First-principles data

Fe2CoNi in P4/mmm; DFT (LDA); net magnetic moment 1.93 μB per atom
L10 NiPt in P4/mmm, (110) surface, 9.6 Å film; DFT (LDA); net magnetic moment 0.56 μB per atom
M′-neodymium orthotantalate; r2SCANh; net magnetic moment 0.50 μB per atom
FeNi3B2 in Fmm2, (110) surface, film thickness 5.4 Å; DFT-PBEsol (remark: not the ground state); net magnetic moment 0.46 μB per atom